Formula	Symmetry	Theory	Remark	E_mix (ref. TaW2Mo5 and TaTi2Mo5, both P42/mmc) [meV/atom]
Ta2TiW3Mo10	Pmmm	rev-vdW-DF2	doubtful: it includes the strain energy of another functional's geometry	-26.15
TaTiWMo5	P4_2/mmc	MS1	doubtful: it includes the strain energy of another functional's geometry	-35.51